Computed values

compound & system & functional & remark & result \\
\hline
O vacancy near the SiO$_2$ interface on the polar faces of 4H-SiC (model 3) & 0.6 Å into the amorphous SiO2 from interface 2, the C face, (000-1), of 4H-SiC against SiO2, total charge 0, reaction: Si-C + H2 → Si-H + H-C & DFT-r2SCAN & one path at one site in one model; may include a change elsewhere in the stack; not checked against measurements & energy of the initial state relative to the neutral site alone and H2 in the gas 0.07 eV; energy of the transition state relative to the neutral site alone and H2 in the gas 2.82 eV; energy of the final state relative to the neutral site alone and H2 in the gas 0.57 eV \\
V_O near the interface of m-HfO$_2$ (001) over amorphous SiO$_2$ & 0.5 Å into the monoclinic HfO2 from interface 2, total charge 0, reaction: the O vacancy + H2 → 2 H on its cations & DFT-HSE06 & one path at one site in one model; the start is hardly a minimum; not checked against measurements & energy of the initial state relative to the neutral site alone and H2 in the gas 1.46 eV \\